{"compound": "Si(100)-(2×1), with one F on each dimer atom", "system": "etch step (*Si)SiF3 + Cl(g) → *Si• + SiClF3(g) (Cl• breaking the last Si-Si back bond; once the site has reacted with 2 F2), 1.18 nm² cell", "method": "HSE06-D3(BJ)//r2SCAN+rVV10 with a CCSD(T) cluster correction", "remark": "this method missed its lab check on barriers; a barrierless path may exist; its electronic state is in doubt; semilocal DFT tends to lower or remove radicals' barriers", "activation barrier (from the adsorbed state) [eV]": 0.49, "reverse barrier (from the adsorbed products) [eV]": 3.15, "overall barrier (largest rise from any state to a later one, desorption included) [eV]": 0.49}
{"compound": "(101) surface of α-cristobalite SiO₂ with a single-silanol density of 4.9 nm⁻²", "system": "etch step (*NH)2(*O)SiF + H(g) → (*NH)2SiHF + *O• (H• breaking the Si-O back bond, from the Si side; NH in place of two of the site's O neighbours), 1.63 nm² surface cell", "method": "r2SCAN+rVV10", "remark": "this method missed its lab check on barriers; a lower path may exist; semilocal DFT tends to lower or remove radicals' barriers; the saddle may be that of another motion", "activation barrier (from the adsorbed state) [eV]": 2.17, "transition-state energy (relative to the separated reactants) [eV]": 2.06, "reverse barrier (from the adsorbed state) [eV]": 1.26, "overall barrier (largest rise from any state to a later one) [eV]": 2.17}
{"compound": "H-Ge(110) surface with each top Ge atom singly terminated", "system": "etch step (*Ge)(*GeH)2Ge• + CF4(g) → (*Ge)(*GeH)2GeF + CF3(g) (the dangling bond taking F from CF4), 1.36 nm² surface cell", "method": "HSE06-D3(BJ)//r2SCAN+rVV10", "remark": "this method missed its lab check on barriers; semilocal DFT tends to lower or remove radicals' barriers", "activation barrier (from the adsorbed state) [eV]": 1.74, "transition-state energy (relative to the separated reactants) [eV]": 1.62, "reverse barrier (from the adsorbed products) [eV]": 1.03, "overall barrier (largest rise from any state to a later one, desorption included) [eV]": 1.74}